Calculated properties

orthorhombic PbSiO₄ (Pmn2₁) by LDA => lattice constant a 3.007 Å, lattice constant b 9.507 Å, lattice constant c 4.424 Å, density 7.858 g/cm³, mean distance to the nearest neighbour 1.881 Å, shortest distance between two atoms 1.750 Å
Sc2InN3 (I4/mmm) by r2SCAN0 => calculated band gap 2.7 eV
rhombohedral InAlO₃ (R32) by r2SCAN+D3(BJ) => mean electron mass 0.29 electron masses
monoclinic Al₃NPSb(010) surface (Cm), t_film = 5.4 Å by PBEsol => electron affinity 4.7 eV
trigonal Al₂Ni (P3̄m1) by PBEsol => lattice constant a 2.782 Å, lattice constant c 6.054 Å
LaOF (F-43m), (110) surface, 10.2 Å film by LDA => ionization potential 5.0 eV
chromium silicon telluride, neutral Cr-on-Si antisite defect in a sheet, 30-atom supercell, referenced to the pure elements by PBE (remark: doubtful: it includes the strain energy of another functional's geometry) => defect formation energy 1.2 eV
BiInS₃, substitutional Ge impurity at the In site in a sheet, 1/7 substitution by r2SCAN+rVV10 => net spin moment of the cell 1 μB, largest spin moment on one atom 0.189 μB
TiNiSi2, (100) film, about 8 Å thick (on the ordered crystal's own axes), with Ta for the outermost Ti by PBE => work function 4.4 eV
cubic aluminum arsenide(110) surface, t_film = 8.1 Å by r2SCAN => electron affinity 4.2 eV [observed: AlAs (zincblende, F-43m): electron affinity = 3.5 eV (298 K)]
monoclinic Si₆C₃SnGe₂ (Cm) by r2SCAN => volume 17 Å³ per atom
Bi₂Sb₄Te₉, neutral Te vacancy defect (site 8 of 9) in a sheet, 30-atom supercell by LDA => ionization potential 5.2 eV